DFT results

a-Si$_3$N$_4$ with 4.3 NH$_2$/nm² and 4.3 NH/nm², reaction N-[C4H8O]* + Ru(EtCp)(dmpd) → N-Ru(EtCp)* + [C4H8O]dmpd* (Ru(EtCp)(dmpd) = (2,4-dimethylpentadienyl)(ethylcyclopentadienyl)ruthenium) at a full inhibitor layer of butanal (bound by butanal → C4H8O*; 0.9 per nm²), 1.16 nm² supercell, gas pressure 10 Pa; transition-state theory on rev-vdW-DF2//r2SCAN+rVV10 (remark: not checked against measurements; crowded by its periodic images; from a constrained structure, not a true saddle; its edge-sharing tetrahedra may be unusually reactive; one patch of a glass that a learned potential made; the slab has a lower form; with estimated vibrations); log10 of the forward rate constant from the adsorbed state (s⁻¹) at 250 °C: -46.1
a-Al$_2$O$_3$ slab with 7.2 surface OH per nm², reaction O-H* + MoCl5 → O-MoCl4* + HCl at a full inhibitor layer of 1-octanethiol (bound by OctSH + OH* → C8H17S* + H2O; 4.5 per nm²), 1.11 nm² supercell, gas pressure 10 Pa; transition-state theory on rev-vdW-DF2//r2SCAN+rVV10 (remark: not checked against measurements; a higher saddle may lie on the way; from a constrained structure, not a true saddle; one patch of a glass that a learned potential made; the slab has a lower form; with estimated vibrations); log10 of the forward rate constant from the adsorbed state (s⁻¹) at 400 °C: -9.1
a-WO$_3$ with 4.1 OH/nm² (W native oxide model), reaction O-H* + Hf(NMe2)4 → O-Hf(NMe2)3* + HNMe2 (with further changes of bonds; Hf(NMe2)4 = tetrakis(dimethylamido)hafnium), 1.46 nm² supercell, gas pressure 10 Pa; transition-state theory on rev-vdW-DF2//r2SCAN+rVV10 (remark: this method missed its lab check on sticking probabilities; an upper limit; from a constrained structure, not a true saddle; one patch of a glass that a learned potential made; with estimated vibrations); log10 of the forward rate constant from the adsorbed state (s⁻¹) at 250 °C: 5.6
Si(100)-(2×1), with one H on each dimer atom, reaction Si-H* + Si2Cl6 → Si-Si(SiCl3)Cl2* + HCl, 1.18 nm² cell, gas at 10 Pa; transition-state theory on rev-vdW-DF2//r2SCAN+rVV10 (remark: this method missed its lab check on sticking probabilities; with estimated vibrations); log10 of the forward rate constant from the adsorbed state (s⁻¹) at 250 °C: -3.4
bare Ru(0001), reaction [C2H3O2]* + Ru(dmbd)(CO)3 → [C2H3O2]Ru(dmbd)(CO)2* + CO (Ru(dmbd)(CO)3 = tricarbonyl(2,3-dimethylbutadiene)ruthenium) at a full inhibitor layer of acetic acid (bound by AcOH → C2H3O2* + ½ H2; 7.6 per nm²), less one molecule per cell,, 1.57 nm² cell, gas at 10 Pa; transition-state theory on optB88-vdW//r2SCAN+rVV10 (remark: not checked against measurements; from a constrained structure, not a true saddle; the true top may be higher; with estimated vibrations); log10 of the forward rate constant from the adsorbed state (s⁻¹) at 250 °C: -12.5
clean molybdenum (110) surface, reaction Ru(tmm)(CO)3 → C7H5O3Ru* + H* (by C-H scission; Ru(tmm)(CO)3 = tricarbonyl(trimethylenemethane)ruthenium) at a full inhibitor layer of butylphosphonic acid (bound by BuPO3H2 → PC4H10O3* + ½ H2; 5.9 per nm²), less one molecule per cell,, 1.54 nm² supercell, gas pressure 10 Pa; transition-state theory on optB88-vdW//r2SCAN+rVV10 (remark: not checked against measurements; from a constrained structure, not a true saddle; the inhibitors move aside, over an unknown barrier; the reference layer relaxed to a lower form; with estimated vibrations); log10 of the forward rate constant from the adsorbed state (s⁻¹) at 250 °C: -42.6
a-SiO$_2$ slab with 4.1 surface OH per nm², reaction O-H* + Ru(EtCp)2 → O-Ru(EtCp)* + EtCpH (Ru(EtCp)2 = bis(ethylcyclopentadienyl)ruthenium) at a full inhibitor layer of 1,2,4-triazole (bound by triazole + OH* → C2H2N3* + H2O; 3.4 per nm²), 1.45 nm² supercell, gas pressure 10 Pa; transition-state theory on ωB97M-V//r2SCAN+rVV10 (remark: not checked against measurements; from a constrained structure, not a true saddle; one patch of a glass that a learned potential made; the slab has a lower form; with estimated vibrations); log10 of the forward rate constant from the adsorbed state (s⁻¹) at 250 °C: -49.8
a-HfO$_2$ slab with 6.7 surface OH per nm², reaction HfCpCl3 → Hf(C5H5)Cl2* + Cl* (HfCpCl3 = trichloro(cyclopentadienyl)hafnium), 1.19 nm² supercell, gas pressure 10 Pa; transition-state theory on optB88-vdW//r2SCAN+rVV10 (remark: r2SCAN+rVV10 missed its lab check on sticking probabilities; one patch of a glass that a learned potential made); log10 of the forward rate constant from the adsorbed state (s⁻¹) at 250 °C: 6.0
bare W(110), reaction [C2H3O2]* + Mo(cht)(CO)3 → [C2H3O2]Mo(cht)(CO)2* + CO (Mo(cht)(CO)3 = tricarbonyl(cycloheptatriene)molybdenum) at a full inhibitor layer of acetic acid (bound by AcOH → C2H3O2* + ½ H2; 7.4 per nm²), less one molecule per cell,, 1.48 nm² cell, gas at 10 Pa; transition-state theory on optB88-vdW//r2SCAN+rVV10 (remark: not checked against measurements; a lower path may exist; from a constrained structure, not a true saddle; with estimated vibrations); log10 of the forward rate constant from the adsorbed state (s⁻¹) at 250 °C: -10.4
hydroxylated monoclinic ZrO2(-111), with 4.5 bridging OH per nm², reaction butanal → C4H7O* + H* (as an enolate), 1.33 nm² cell, gas at 10 Pa; transition-state theory on rev-vdW-DF2//r2SCAN+rVV10 (remark: this method missed its lab check on sticking probabilities; includes a rearrangement of the surface; with estimated vibrations); log10 of the forward rate constant from the adsorbed state (s⁻¹) at 250 °C: 7.2
amorphous MoO$_3$ with 4.1 OH/nm² (model of the native oxide on Mo), reaction Ru(tmm)(CO)3 → Ru(tmm)(CO)2* + CO (Ru(tmm)(CO)3 = tricarbonyl(trimethylenemethane)ruthenium) at a full inhibitor layer of (dimethylamino)trimethylsilane (bound by SiMe3(NMe2) + H* → SiC3H9* + C2H7N; 2.7 per nm²), less one molecule per cell,, 1.46 nm² supercell, gas pressure 10 Pa; transition-state theory on rev-vdW-DF2//r2SCAN+rVV10 (remark: not checked against measurements; a structure isn't fully relaxed; from a constrained structure, not a true saddle; one patch of a glass that a learned potential made; with estimated vibrations); log10 of the forward rate constant from the adsorbed state (s⁻¹) at 250 °C: -4.4
Cu$_2$O(100) with a bridging OH density of 5.6 nm⁻², as a model of the native oxide on Cu, reaction O-H* + RuCpEt(CO)2 → O-Ru(C5H5)(CO)2* + C2H6 (RuCpEt(CO)2 = dicarbonyl(cyclopentadienyl)(ethyl)ruthenium), 1.43 nm² supercell, gas pressure 10 Pa; transition-state theory on rev-vdW-DF2//r2SCAN+rVV10 (remark: this method missed its lab check on sticking probabilities; with estimated vibrations); log10 of the forward rate constant from the adsorbed state (s⁻¹) at 250 °C: -3.4
bare TiN(100), reaction Ru(EtCp)(dmpd) → Ru(dmpd)* + EtCp* (Ru(EtCp)(dmpd) = (2,4-dimethylpentadienyl)(ethylcyclopentadienyl)ruthenium) at a full inhibitor layer of butylphosphonic acid (bound by BuPO3H2 → PC4H10O3* + ½ H2; 5.6 per nm²), 1.78 nm² cell, gas at 10 Pa; transition-state theory on rev-vdW-DF2//r2SCAN+rVV10 (remark: not checked against measurements; a surface atom is drawn up, over an unknown barrier; from a constrained structure, not a true saddle; its electronic state is in doubt; with estimated vibrations); log10 of the forward rate constant from the adsorbed state (s⁻¹) at 250 °C: -95.1
clean copper (111) surface, reaction [C5H7O2]* + HfCp(NMe2)3 → NMe2* + [C5H7O2]Hf(C5H5)(NMe2)2* (HfCp(NMe2)3 = (cyclopentadienyl)tris(dimethylamido)hafnium) at a full inhibitor layer of acetylacetone (enol) (bound by Hacac → C5H7O2* + ½ H2; 2.7 per nm²), 1.48 nm² supercell, gas pressure 10 Pa; transition-state theory on rev-vdW-DF2//r2SCAN+rVV10 (remark: not checked against measurements; an unconfirmed saddle; with estimated vibrations); log10 of the forward rate constant from the adsorbed state (s⁻¹) at 250 °C: -1.9
clean C54-TiSi$_2$(001) surface, reaction Ru(tmm)(CO)3 → Ru(tmm)(CO)2* + CO* (Ru(tmm)(CO)3 = tricarbonyl(trimethylenemethane)ruthenium) at a full inhibitor layer of acetic acid (bound by AcOH → C2H3O2* + H*; 3.2 per nm²), less one molecule per cell,, 1.57 nm² supercell, gas pressure 10 Pa; transition-state theory on rev-vdW-DF2//r2SCAN+rVV10 (remark: not checked against measurements; a spectator ligand has slipped on or left its metal; from a constrained structure, not a true saddle; its electronic state is in doubt; the slab has a lower form; with estimated vibrations); log10 of the forward rate constant from the adsorbed state (s⁻¹) at 250 °C: 7.5